- gas-phase silylation Ir(acac)(cod) + SiH4 → Ir(SiH3)(cod) + Hacac, Hacac: acetylacetone (enol), acac: acetylacetonate, cod: 1,5-cyclooctadiene: transition-state theory with Eckart tunneling on PW6B95-D3(BJ)//ωB97X-D3(BJ) (remark: not checked against measurements; in ωB97M-V at 300 °C it's limited by the products' separation, so only an upper bound) log₁₀ of the second-order rate constant (cm³ molecule⁻¹ s⁻¹) in the infinite-pressure limit at 100 °C -27.9, log₁₀ of the second-order rate constant (cm³ molecule⁻¹ s⁻¹) in the infinite-pressure limit at 200 °C -23.2, log₁₀ of the second-order rate constant (cm³ molecule⁻¹ s⁻¹) in the infinite-pressure limit at 300 °C -20.6, log₁₀ of the second-order rate constant (cm³ molecule⁻¹ s⁻¹) in the infinite-pressure limit at 400 °C -19.2